First-principles data

r2SCAN+rVV10 gives the reaction C6H6N* + H2O → aniline + OH* at a full inhibitor layer of aniline (bound by aniline → C6H6N* + ½ H2; 2.7 per nm²) on bare W(110) (1.48 nm² cell) a lower bound on ν$_{imag}$ of the transition state of 862 cm^-1 and a zero-point vibrational energy (ZPVE) correction to the transition-state energy vs separated reactants of 0.01 eV.

r2SCAN+rVV10 predicts that MoCl5 adsorbed on a full inhibitor layer of FC6H4NH2 (bound by FC6H4NH2 + OH* → C6H5NF* + H2O; 3.6 per nm²), less one molecule per cell, on amorphous Al$_2$O$_3$ surface with an OH density of 7.2 nm⁻² (simulation cell cross-section 1.11 nm²) (remark: not checked against measurements; includes a rearrangement of the surface; one patch of a glass that a learned potential made; the slab has a lower form) has a molecular adsorption energy, E(surface + molecule) − E(surface) − E(molecule) of -1.55 eV.

transition-state theory on optB88-vdW//r2SCAN+rVV10 gives the reaction [C6H5N]H* + Hf(NMe2)4 → [C6H5N]Hf(NMe2)3* + HNMe2 (Hf(NMe2)4 = tetrakis(dimethylamido)hafnium) at a full inhibitor layer of aniline (bound by aniline → C6H6N* + ½ H2; 3.0 per nm²) on clean Rh(111) (0.99 nm² periodic slab, gas held at 10 Pa) (remark: not checked against measurements; its electronic state is in doubt; r2SCAN+rVV10's magnetism here may be an artefact; with estimated vibrations) a lg(r$_{net}$ / s⁻¹) per site, competing pathways excluded, T = 150 °C of 1.7, a lg(r$_{net}$ / s⁻¹) per site, competing pathways excluded, T = 250 °C of 0.2 and a lg(r$_{net}$ / s⁻¹) per site, competing pathways excluded, T = 350 °C of -0.9.

r2SCAN+rVV10 gives RuO4 adsorbed on a full inhibitor layer of butanoic acid (bound by nPrCOOH → C4H7O2* + ½ H2; 6.3 per nm²) on bare Ru(0001) (1.57 nm² cell) (remark: not checked against measurements; it binds more strongly between the inhibitors; the adsorbed precursor is ionized, so this holds only at about one per cell) a molecular adsorption energy, E(surface + molecule) − E(surface) − E(molecule) of -0.84 eV.

transition-state theory on optB88-vdW//r2SCAN+rVV10 predicts that the reaction Ru(tmm)(CO)3 → Ru(tmm)(CO)2* + CO* (Ru(tmm)(CO)3 = tricarbonyl(trimethylenemethane)ruthenium) at a full inhibitor layer of butanethiol (bound by BuSH → C4H9S* + ½ H2; 5.9 per nm²), less one molecule per cell, on clean Cu(100) (1.01 nm² periodic slab, gas held at 10 Pa) (remark: not checked against measurements; a product has no bond to the surface, and might desorb; the reference layer relaxed to a lower form; with estimated vibrations) has a log10 of the back-reaction rate constant in s⁻¹ at 250 °C of 11.9.

rev-vdW-DF2//r2SCAN+rVV10 predicts that the reaction Mo(PhEt)2 → Mo(PhEt)* + PhEt (Mo(PhEt)2 = bis(ethylbenzene)molybdenum) on amorphous SiO$_2$ surface with a Si-CH$_3$ density of 4.1 nm⁻² (simulation cell cross-section 1.45 nm²) (remark: not checked against measurements; may include the release of crowding strain; one patch of a glass that a learned potential made; the slab may have a lower form) has a ΔE$_r$ for non-interacting reactants going to non-interacting products of 2.25 eV.

ωB97M-V//r2SCAN+rVV10 predicts that the reaction Hf(MeCp)2Me(OMe) → Hf(MeCp)2(OMe)* + Me* (Hf(MeCp)2Me(OMe) = methoxo(methyl)bis(methylcyclopentadienyl)hafnium) on a-HfO$_2$ with 6.7 F/nm² (simulation cell cross-section 1.19 nm²) (remark: r2SCAN+rVV10 missed its lab check on barriers; a lower path may exist; crowded by its periodic images; one patch of a glass that a learned potential made; the slab has a lower form) has an E$_{TS}$ − E$_{IS}$, with the adsorbed state as initial state (IS) of 1.13 eV and a ΔE$_{TS}$ (vs. separated reactants) of -1.06 eV.

r2SCAN+rVV10 gives the reaction MoO2(acac)* + H2 → MoHO2* + Hacac on amorphous WO3 with 4.1 OH per nm² (a model of tungsten's native oxide), carrying the product of MoO2(acac)2 → MoO2(acac)* + acac* (1.46 nm² cell) (remark: one patch of a glass that a learned potential made; the precursor's own reaction is doubtful) a H–O separation at the saddle point for the bond that forms of 1.28 angstrom, a Mo–H separation at the saddle point for the bond that forms of 1.88 angstrom, a transition-state distance of the cleaved H-H bond of 0.93 angstrom, a shorter of the two scissile molybdenum–oxygen bond distances at the transition state of 2.03 angstrom, a molybdenum–oxygen distance in the transition state for the longer of the two such bonds broken in the reaction of 3.47 angstrom and a lower bound on ν$_{imag}$ of the transition state of 612 cm^-1.

transition-state theory on HSE06-D3(BJ)//r2SCAN+rVV10 predicts that the reaction O-H* + Ru(tmm)(CO)3 → O-Ru(CO)3(tmm·H)* (Ru(tmm)(CO)3 = tricarbonyl(trimethylenemethane)ruthenium) at a full inhibitor layer of 3-hexyne (bound by hexyne + H* → C6H11*; 2.8 per nm²) on wurtzite CoO(0001) with 5.7 bridging OH per nm² (a model of native cobalt oxide) (1.40 nm² periodic slab, gas held at 10 Pa) (remark: not checked against measurements; from a constrained structure, not a true saddle; with estimated vibrations) has an Arrhenius parameter E$_a$ for the rate constant from the adsorbed state at 250 °C of 3.72 eV, a log10 of the first-order rate constant for reaction of the adsorbed species, in s⁻¹, at 250 °C of -22.9 and a log10 of the reaction probability at 250 °C of -38.0.

r2SCAN+rVV10 predicts that bis(acetylacetonato)dicarbonylruthenium adsorbed on clean Mo(110) (simulation cell cross-section 1.54 nm²) (remark: the adsorbed molecule has a nearly broken bond) has a minimum interatomic distance between C of the adsorbed molecule and Mo of the substrate surface of 2.09 angstrom, a minimum interatomic distance between Ru of the adsorbed molecule and Mo of the substrate surface of 2.60 angstrom, a minimum interatomic distance between O of the adsorbed molecule and Mo of the substrate surface of 2.11 angstrom, a maximum Ru-O bond elongation upon adsorption of 51 % and a total Bader charge of the adsorbed molecule of -3.56 e.

transition-state theory on rev-vdW-DF2//r2SCAN+rVV10 gives the reaction C2H3O2* + H2O → AcOH + OH* at a full inhibitor layer of acetic acid (bound by AcOH + OH* → C2H3O2* + H2O; 3.8 per nm²) on model Ru native oxide: disordered RuO$_2$ overlayer on Ru(0001), 3.8 OH per nm² (1.57 nm² periodic slab, gas held at 10 Pa) (remark: r2SCAN+rVV10 missed its lab check on layers' densities and losses; a structure isn't fully relaxed; its electronic state is in doubt; one patch of a glass that a learned potential made; other bonds change too; the loss may only thin the layer; with estimated vibrations) a lg(r$_{net}$ / s⁻¹) per site, competing pathways excluded, T = 150 °C of -4.0, a lg(r$_{net}$ / s⁻¹) per site, competing pathways excluded, T = 250 °C of -1.9, a lg(r$_{net}$ / s⁻¹) per site, competing pathways excluded, T = 350 °C of -0.6 and a lg(r$_{net}$ / s⁻¹) per site, competing pathways excluded, T = 450 °C of 0.2.

rev-vdW-DF2//r2SCAN+rVV10 predicts that the reaction Ru(cymene)(chd·H)* + H2 → Ru(chd·H)(H2)* + cymene (with the co-reactant's H-H bond parted) on AlN(0001), with NH2 on three in four of the top Al atoms and NH3 on the rest, carrying the product of N-H* + Ru(cymene)(chd) → N-Ru(cymene)(chd·H)* (1.00 nm² cell) (remark: not checked against measurements; the polar slab has an unscreened field; the precursor's own reaction is doubtful; the reference surface relaxed to a lower form) has a reaction energy to the adsorbed products, relative to the separated reactants of -1.04 eV, a ΔE$_r$ for non-interacting reactants going to non-interacting products of -0.40 eV and a product desorption energy of 0.63 eV.

transition-state theory on rev-vdW-DF2//r2SCAN+rVV10 gives MoO2Cl2 adsorbed on θ-TaN(0001) terminated by a full layer of NH at the next N sites (0.89 nm² periodic slab, gas held at 10 Pa) (remark: not checked against measurements; crowded by its periodic images; its electronic state is in doubt; the adsorbed molecule is an ion) a lg θ$_{eq}$ for molecular adsorption at 250 °C, with no reactions considered of -6.3.

transition-state theory on HSE06-D3(BJ)//r2SCAN+rVV10 gives the reaction N-H* + MoCl5 → N-MoCl4* + HCl on a-Si$_2$N$_2$O (NH$_2$: 1.7 nm⁻², OH: 3.4 nm⁻², NH: 3.4 nm⁻²) (1.18 nm² periodic slab, gas held at 10 Pa) (remark: not checked against measurements; its edge-sharing tetrahedra may be unusually reactive; one patch of a glass that a learned potential made; the adsorbed by-product has given its proton to another atom; the slab has a lower form; with estimated vibrations) an E$_a$,des of the gaseous product at 250 °C (Arrhenius) of 0.84 eV and a base-10 logarithm of the product desorption rate constant in s⁻¹ at 250 °C of 4.9.

transition-state theory on rev-vdW-DF2//r2SCAN+rVV10 gives tricarbonyl(trimethylenemethane)ruthenium adsorbed on a full inhibitor layer of 1,2-ethanedithiol (bound by ethanedithiol → C2H5S2* + ½ H2; 3.4 per nm²), less one molecule per cell, on bare TiN(100) (1.78 nm² cell) (remark: not checked against measurements; the reference layer relaxed to a lower form; with estimated vibrations) an activation energy of non-dissociative desorption at 250 °C (Arrhenius) of 0.73 eV, a log10[k$_{des}$,mol (s⁻¹)] at 150 °C of 10.6 and a log10[k$_{des}$,mol (s⁻¹)] at 250 °C of 12.3.

r2SCAN+rVV10 gives the reaction O-H* + Hf(MeCp)2Me(OMe) → O-Hf(MeCp)2Me* + MeOH (Hf(MeCp)2Me(OMe) = methoxo(methyl)bis(methylcyclopentadienyl)hafnium) on Si(100)-(2×1), with one OH and one H on each dimer, and every OH on the same side of the row (1.18 nm² cell) (remark: not checked against measurements) a reaction energy to the adsorbed products, relative to the separated reactants of -1.21 eV, a ΔE$_r$ for non-interacting reactants going to non-interacting products of -0.49 eV and a product desorption energy of 0.72 eV.